Simulation summary

DFT-PBE predicts that Si2GeO6 (C222) (remark: doubtful: the cell and its end members may not have kept one structure) has an energy of mixing from SiO2 and GeO2 in the P6422 structure of 4.027 meV/atom.